r2SCAN gives Sc2AlF9 (space group P-3m1) (-0.8% biaxial strain in the (0001) plane) (remark: without LO-TO splitting) a maximum zone-center phonon frequency (no LO-TO splitting) of 707 cm⁻¹.

PBEsol gives MgSn2Bi2 (space group Cmc2_1) (in the MgSn2Sb2 lattice) (remark: without LO-TO splitting) a maximum zone-center phonon frequency (no LO-TO splitting) of 186 cm⁻¹.

r2SCAN+D3(BJ) gives TiPt2S3Se3 (space group Cm) (ε_biax = -1.5% in the (001) plane) (remark: without LO-TO splitting) a maximum zone-center phonon frequency (no LO-TO splitting) of 408 cm⁻¹.

PBEsol predicts that Cd3ZnSe3Te (space group Cm) (ε = +1.5% along [100], all other strain components zero) (remark: without LO-TO splitting) has a maximum zone-center phonon frequency (no LO-TO splitting) of 189 cm⁻¹.